Calculated properties

[RPBE ΔSCF on r²SCAN+rVV10 geometries] bare Pt(111), surface Pt atom (bonded to 9 Pt, and to Al of the adsorbate; 0.1 Å above the adsorbate-free surface's top heavy atom; one of 2 alike) beside the adsorbed product of the step AlMe2(OiPr) → AlMe(OiPr)* + Me*, coverage 0.94 per nm² (remark: its lab check passed, but had no case like this; the program warned about the relaxation's electronic state; the product may have lower forms): Pt 4f7/2 core-level binding energy relative to EF (calibrated against one experimental peak) = 71.04 eV, EB(Pt 4f7/2) − EB(substrate Pt 4f7/2) = -0.03 eV